Simulation summary

Au2Al, (110) film, about 10 Å thick, with Cu for the outermost Au / hybrid DFT (HSE06) / electronic density of states near the Fermi level (within about 0.2 eV) 0.208 states/eV per atom
MgZn<sub>6</sub>Ga<sub>2</sub> (Immm, #71), (010)-oriented surface, 3.7 Å thick / DFT (r2SCAN) / electronic density of states near the Fermi level (within about 0.2 eV) 0.424 states/eV per atom
Sc<sub>2</sub>SbSe (R-3m, #166), (11-20)-oriented surface, 9.9 Å thick / DFT (PBEsol) / WF 3.69 eV
UPS (P4/nmm, #129) / HISS / largest single-site spin moment (m<sub>max</sub>) 1.848 μB; vs expt.: ordered moment = 1.6 μB (ZrSiS type, for U)